DFT results

oxygen on Nb(110) at -2% strain by PET-MAD (a learned potential) -> oxygen adsorption energy (θ = 1/4 ML) -5.74 eV, differential O adsorption energy from 1/4 to 1/2 ML -5.48 eV, incremental adsorption energy of O from 1/2 to 1 ML coverage -4.98 eV, O–surface stretching frequency at 1/4 ML 486 cm⁻¹
Σ5(310) Mo grain boundary with P at interstitial site 1 and Cl at the loose substitutional site by r2SCAN (CP2K, on a learned potential's structure) -> specific resistance γR 1.371 fΩ m²